We ran r2SCAN+rVV10 on BaSn4Bi2 (C2/m) and found that its volume-normalised absorption cross-section of a small spherical particle in water over 400–700 nm is 10 μm²/μm³ and its volume-normalised absorption cross-section of a small spherical particle in water over 700–1350 nm is 2.9 μm²/μm³. We ran r2SCAN+rVV10 on the bismuth phosphide BiP (C2/m) and found that its volume-normalised absorption cross-section of a small spherical particle in water over 400–700 nm is 21 μm²/μm³ and its volume-normalised absorption cross-section of a small spherical particle in water over 700–1350 nm is 4.9 μm²/μm³.